Calculated properties

monoclinic LaVO$_{4}$, Gd$_\text{V}$ defect, 1 in 4 by PBEsol → total spin moment m$_{s}$ of the cell 5 μ_B, largest single-site spin moment (m$_{max}$) 6.433 μ_B